Computed values

AlB₃P₄ (space group Cm, No. 8) (+0.8% equibiaxial strain in (010)) was studied in GGA-PBEsol, where its V/N equals 13.7 Å³/atom.
Within HSE12s, Zr2Ti2CoIrSi4 (space group C222) is found to have a V/N of 15.7 Å³/atom.
Within r2SCAN+rVV10, LaZr₂Ni (space group P4/mmm, No. 123) is found to have a V/N of 21.6 Å³/atom.
HfZr5As8 (space group I-4) was studied in GGA-PBEsol, where its V/N equals 18.7 Å³/atom.